First-principles data

| Compound | System | Method | Remark | Result |
|---|---|---|---|---|
| MgSiO3 (amorphous) | one H2 molecule | PBE0-D3(BJ) on r²SCAN+rVV10 geometries | not checked against measurements; a learned potential made the glass | E(host + gas) − E(host) − E(free gas) at the most stable site (median of 5 cells) -0.16 eV |
| densified vitreous SiO2 | one N2 molecule, energetically preferred site in one glass model, centered 2.89 Å from the nearest atom of the unperturbed network, closest approach N–O at 2.78 Å | r²SCAN on r²SCAN+rVV10 geometries | not checked against measurements; the glass is a bond-switching model | energy of solution from the gas phase (negative if energetically favourable) 0.12 eV |
| interstitial hydrogen in amorphous indium zinc oxide (In:Zn = 5:1) | sample-averaged, EF = CBM, ½H2 reference | DD-PBE0 | a learned potential made the glass; the activation energy is too high, to judge by measurements | ΔEf(min) + ΔEm(long-range) for charge state +1 -0.06 eV |
| *MoCl4 → *MoCl3 + *Cl on t-MoSi2(112) (tetragonal phase, Si-terminated) | - | r²SCAN+rVV10//rev-vdW-DF2 | the same calculation in rev-vdW-DF2 missed its lab check; the barrier may be too low, as DFT didn't follow the whole path; it probably has a faster way to split | barrier height from the adsorbed reactant to the transition state 0.02 eV; saddle-point energy with respect to the gaseous reactant -2.69 eV |
| amorphous oxide of In and Ga in the atomic ratio 1:2 | O atom (bonded to 1 In and 2 Ga; 2.87 Å from the defect) at an O vacancy holding two H (charge +2; as one H on metal and a hydroxyl; the missing O was bonded to 4 Ga; nearest metals Ga at 1.8 Å, Ga at 2.0 Å, Ga at 2.2 Å, Ga at 2.2 Å and Ga at 3.3 Å) | DFT-r2SCAN | such values missed their lab check; a learned potential made the glass | ¹⁷O C_Q 4.95 MHz; electric-field-gradient (EFG) asymmetry η 0.28 |
| 4H-SiC(0001), with one H on each top Si atom, after adsorbing 1.0 HF per nm² | reaction HF(g) → HF(surface, split or whole), surface area of 0.98 nm² per cell | r²SCAN+rVV10 | this method missed its lab check on metals; a rebuilt layer, which a real surface needn't reach; on the hexagonally stacked one of this polytype's two terraces | average reaction energy from zero to this coverage -0.03 eV |
| a-Ga2O3 | O atom (bonded to 3 Ga; 2.96 Å from the defect) at an O vacancy (charge +2; the missing O was bonded to 3 Ga; nearest metals Ga at 2.0 Å, Ga at 2.1 Å, Ga at 2.7 Å, Ga at 3.0 Å and Ga at 3.0 Å) | HSE06 on r²SCAN geometries | such values missed their lab check; a learned potential made the glass | ¹⁷O C_Q 6.83 MHz |
| neutral Mo atom interacting with a neutral I atom in vacuum | for the lowest state found, signed by the polarity of the iodine end | scalar-relativistic r²SCAN | - | electric dipole moment at an internuclear distance of 1.4 Å 0.27 D; electric dipole moment at an internuclear distance of 1.5 Å -0.16 D; electric dipole moment at an internuclear distance of 1.6 Å -1.05 D; electric dipole moment at an internuclear distance of 1.8 Å -1.57 D; electric dipole moment at an internuclear distance of 2 Å -2.05 D; electric dipole moment at an internuclear distance of 2.2 Å -2.63 D |
| S-covered Al(111) at a coverage of 4.8 S atoms/nm², starting from the clean surface | surface area of 0.83 nm² per cell | r²SCAN+rVV10 | - | number of broken back bonds per cell 0.0 |
| gaseous FeCl | name: iron monochloride | binary-encounter-Bethe (BEB) theory on Hartree-Fock orbitals with an ωB97M-V threshold | not checked against measurements; Hartree-Fock's electronic state may differ from DFT's; a ground state's spin is unsure | total electron-impact ionization cross section at 50 eV 6.84 Å²; total electron-impact ionization cross section at 70 eV 6.97 Å²; total electron-impact ionization cross section at 100 eV 6.66 Å²; total electron-impact ionization cross section at 200 eV 5.30 Å²; total electron-impact ionization cross section at 500 eV 3.22 Å²; total electron-impact ionization cross section at 1000 eV 2.00 Å² |
| neutral Ca atom interacting with a neutral Pd atom in vacuum | lowest-lying state found, measured from the free-atom dissociation limit | scalar-relativistic r²SCAN | not checked against measurements | pair interaction energy at an interatomic distance of 0.6 Å 928.7 eV; pair interaction energy at an interatomic distance of 0.7 Å 536.8 eV; pair interaction energy at an interatomic distance of 0.8 Å 310.2 eV; pair interaction energy at an interatomic distance of 0.9 Å 185.0 eV; pair interaction energy at an interatomic distance of 1 Å 113.7 eV; pair interaction energy at an interatomic distance of 1.1 Å 70.88 eV |
| amorphous oxide of In and Ga in the atomic ratio 1:5 | O atom (bonded to 3 Ga; 3.69 Å from the defect) at interstitial H (charge -1; as a hydroxyl; nearest metals Ga at 2.5 Å, In at 2.6 Å, Ga at 2.7 Å, Ga at 3.0 Å and Ga at 3.1 Å) | DFT-r2SCAN | not checked against measurements; a learned potential made the glass; metals trap two of the electrons, and in HSE06 such forms are almost never as stable as charge +1; without the cell's charged background, about 0.2 eV higher per unit of positive charge; with the core hole its sign may differ | initial-state O 1s core-level shift (CLS) from the mean O binding energy in the defect-free film -0.36 eV; O 1s binding energy shift in the initial-state approximation, relative to the same atom without the defect -0.05 eV |